Simulation summary

Al randomly substituted for Nb in Al₃Nb (niobium trialuminide) (space group #139) (D0₂₂-type, defect concentration 25% on the niobium sublattice, 6.2 per 100 sites overall) was studied in DFT-PBEsol, where its typical distance from Nb to the nearest Nb equals 3.81 Å, its typical distance from Nb to the nearest Al equals 2.72 Å and its typical distance from Al to the nearest Al equals 2.72 Å.